Calculated properties

r²SCAN+rVV10 gives a surface O atom (bonded to H and Si, and to Hf of the adsorbate; level with the adsorbate-free surface's top heavy atom) beside the adsorbed product of the step O-Hf(NEt2)3* → O-HfH(NEt2)2* + EtN=CHMe (earlier: Hf(NEt2)4 binds at O-H and loses NEt2 as HNEt2) on hydroxylated α-cristobalite SiO2(101) (single silanols, 4.9 OH/nm²) (coverage 0.61 per nm²) (remark: the product may have lower forms) a bonded O–H distance of 0.97 angstrom, a bonded O–Si distance of 1.65 angstrom and an O–Hf bond length to the adsorbate of 2.49 angstrom.
r²SCAN+rVV10 gives a surface O atom (bonded to H and 2 Al, and to Ti of the adsorbate; donating 2 H bonds to O; 0.1 Å below the adsorbate-free surface's top heavy atom) beside the adsorbed product of the step O-H* + O-TiCl3* → (O)2TiCl2* + HCl (earlier: TiCl4 binds at O-H and loses Cl as HCl) on hydroxylated (0001) surface of α-Al2O3 with a bridging OH density of 15.3 nm⁻² (coverage 0.73 per nm²) (remark: the product may have lower forms) a bonded O–H distance of 0.98 angstrom, an O-Al bond length (min) of 1.86 angstrom, a length of the longest oxygen–aluminum bond of 1.96 angstrom, an O–Ti bond length to the adsorbate of 2.16 angstrom and a minimum hydrogen–acceptor distance in hydrogen bonds donated to oxygen of 2.03 angstrom.